Q: What does DFT-r2SCAN give for Cr at the Σ5 (310)[001] symmetric tilt grain boundary in fcc Ir (one solute atom per 0.94 nm²) (remark: not checked against measurements)?
A: The solute segregation energy at the fracture surface, lowest-energy site of both surfaces, relative to a substitutional site in bulk Ir (negative means attraction to the surface) is -0.25 eV.

Task: estimate the DFT-PBEsol result for the band of the Al-O stretch of OH bonded to Al and Zn (mixed with the Al-O stretch of OH bonded to Al and In; one mode per cell) at the reacting site after the step O-AlCl2* + H2O → O-AlCl(OH)* + HCl (earlier: AlCl3 monomer binds at O-H and loses Cl as HCl) on amorphous InGaZnO$_4$ with 6.9 OH/nm² (1.2 nm² per periodic cell) (remark: one small patch, and a learned potential made the glass; the product may have lower forms).
Answer: average length of the bonds undergoing the stretching vibration 1.798 Å

Task: estimate the r2SCAN+rVV10 result for a Cl atom (in Cl4Ta; bonded to Ta, and to Ga of the surface; Cl-Ta 2.71 Å, Cl-surface Ga 2.26 Å) of reacted TaCl5 (split into Cl4Ta (on Ga and O) and Cl (on Ga)) on pristine β-Ga$_2$O$_3$(010) (θ = 0.73 nm⁻²) (remark: the surface is metastable, as it has a lower form; other products may be lower).
Answer: height above the topmost non-hydrogen atom of the adsorbate-free surface 2.1 Å

Task: estimate the HSE06 on r2SCAN geometries result for an O atom (bonded to 2 Ga; 2.85 Å from the defect) at interstitial H (charge -1; as H on metal; nearest metals Ga at 1.5 Å, In at 2.7 Å, Ga at 2.8 Å, Ga at 3.5 Å and Ga at 3.6 Å) in amorphous indium-gallium oxide (1:2 In:Ga) (remark: such values missed their lab check; a learned potential made the glass; usually not the lowest form at this charge; includes a lasting rearrangement of the glass; the sign means little, as η is near 1).
Answer: ¹⁷O QCC (C_Q) 5.17 MHz

Q: What does HSE06 ΔSCF on r2SCAN geometries give for the Lu-vacancy pair (Lu$_\text{Hf}$–V$_\text{O}$) in baddeleyite-type hafnia (charge +1, on the O site with 3 Hf at 2.04 to 2.14 Å, atom: Hf with 6 O at 2.02 to 2.15 Å, 2.3 Å from the defect) (remark: such values missed their lab check, which had only other elements; the frozen core may make Hf's shifts 10 to 20% too large)?
A: The Hf 4f XPS chemical shift relative to the defect-free host is 0.45 eV.

Q: What does harmonic transition-state theory on RPBE//rev-vdW-DF2 give for the reaction HI* → H* + I* on Ru(0001) precovered with 1.3 cod per nm² (1.59 nm² cell, cod: 1,5-cyclooctadiene) (remark: any barrier to entering the layer is left out; the saddle is mainly another motion than the bond's breaking)?
A: The base-10 logarithm of the reaction probability per incident gas molecule at 300 °C, if not blocked by the layer is -2.5.

Q: What does ωB97M-V/SMD//B3LYP-D4 give for the third transition state in the aqueous cleavage of the Si-O bond of Si(OH)3-OB(OH)3⁻ (a cluster model of borosilicate glass) by H3PO4 with H3O⁺ (3 further explicit waters, etchant at 1 mol/L, its parts already together, associative path; at this point: Si-O breaks)?
A: The bond order (Wiberg) of the Si–O linkage to the departing fragment is 0.25, the IAO charge on the central Si atom is 1.91 e and the IAO charge on the leaving O is -0.73 e.

Q: What does HSE06 on r2SCAN geometries give for an O atom (bonded to 4 In; 2.81 Å from the defect) at an O vacancy holding one H (charge +1; as H on metal; the missing O was bonded to 3 In and 1 Zn; nearest metals In at 1.9 Å, In at 2.3 Å, In at 2.3 Å, Zn at 2.7 Å and In at 3.3 Å) in amorphous indium-zinc oxide (2:1 In:Zn) (remark: such values missed their lab check; a learned potential made the glass; the sign means little, as η is near 1)?
A: The ¹⁷O QCC (C_Q) is 0.95 MHz.